formula; space group; system; method; net spin magnetization integrated over the cell [Bohr magnetons]; largest atomic spin magnetic moment [Bohr magnetons]
CsNaPb2Br6; R3; neutral Br vacancy (site 2 of 2), 30-atom cell; mBEEF; 1; 0.288